Computed values

- Bi3AsTe3 (010) (P21/m), slab thickness = 6.5 Å: PET-OMAD-S (machine-learned potential) surface energy σ 0.38 J m⁻²
- Cu2SiSe3 (100) (Cmc21), slab thickness = 5.7 Å: LDA (remark: doubtful: it includes the strain energy of another functional's geometry) surface energy σ 0.40 J m⁻²
- SrPd2In (P63/mmc), (10-10) surface, 7.9 Å film: GGA-PBEsol surface energy σ 1.16 J m⁻²
- Zr6C2O (Pnnm), (010) surface, 5.6 Å film: GGA-PBEsol surface energy σ 2.33 J m⁻²
- SnBa4P (101) (P4/mmm), slab thickness = 13.7 Å: r2SCAN+SOC (remark: doubtful: it includes the strain energy of another functional's geometry) surface energy σ 0.36 J m⁻²
- Al3Fe4Mn (110) (P4/mmm), slab thickness = 6.0 Å: r²SCAN (remark: doubtful) surface energy σ 1.83 J m⁻²
- CrSbS3 (001) (Pnma), slab thickness = 6.3 Å: r2SCAN+rVV10 surface energy σ 0.31 J m⁻²
- K2RbCl3 (010) (Immm), slab thickness = 9.5 Å: LDA (remark: doubtful: it includes the strain energy of another functional's geometry) surface energy σ 0.18 J m⁻²
- TaBa2N3 (001) (C2/c), slab thickness = 6.6 Å: r2SCAN+SOC (remark: doubtful: it includes the strain energy of another functional's geometry) surface energy σ 0.75 J m⁻²
- Ag6Pt7 (10-11) (R-3m), slab thickness = 4.5 Å: EAM (force field) surface energy σ 1.68 J m⁻²
- ordered GaP0.5Sb0.5 (010) (C2/m), slab thickness = 7.3 Å: LDA (remark: doubtful: it includes the strain energy of another functional's geometry) surface energy σ 0.73 J m⁻²
- AgAuZr2 (100) (I4/mmm), slab thickness = 10.6 Å: HISS (remark: doubtful: it includes the strain energy of another functional's geometry) surface energy σ 1.52 J m⁻²
- AlCu2Ta (110) (P4mm), slab thickness = 8.0 Å: HISS (remark: doubtful: it includes the strain energy of another functional's geometry) surface energy σ 2.10 J m⁻²
- AlZnAsSe (11-20) (R3m), slab thickness = 4.0 Å: r²SCAN surface energy σ 0.52 J m⁻²
- WV2 (10-10) (P63/mmc), slab thickness = 12.7 Å: HSE12 (remark: doubtful: it includes the strain energy of another functional's geometry) surface energy σ 3.50 J m⁻²
- PdTi5 (110) (P4/mmm), slab thickness = 4.1 Å: r²SCAN surface energy σ 1.76 J m⁻²
- CuLaSrTe3 (010) (P21/m), slab thickness = 4.4 Å: r2SCAN+D3(BJ)-ATM surface energy σ 0.53 J m⁻²
- GaMg2 (10-10) (P-62m), slab thickness = 13.4 Å: GGA-PBEsol surface energy σ 0.83 J m⁻²
- Rb2CuTaSe4 (Fddd), (010) surface, 6.9 Å film: r²SCAN surface energy σ 0.22 J m⁻²
- Al5PSb4 (I-4), (100) surface, 19.0 Å film: r²SCAN (remark: doubtful: it includes the strain energy of another functional's geometry) surface energy σ 1.15 J m⁻²
- ZnMn2C (10-10) (P63/mmc), slab thickness = 7.3 Å: MACE-MPA-0 (machine-learned potential) surface energy σ 2.29 J m⁻²
- IrMnCaGe2 (100) (I-4m2), slab thickness = 8.0 Å: r2SCAN+rVV10 surface energy σ 1.57 J m⁻²
- Au2CuTe4 (001) (C2/m), slab thickness = 12.1 Å: AM05 surface energy σ 0.24 J m⁻²
- Cs3BAs2 (110) (C2/c), slab thickness = 20.2 Å: r2SCAN+SOC (remark: doubtful: it includes the strain energy of another functional's geometry) surface energy σ 0.19 J m⁻²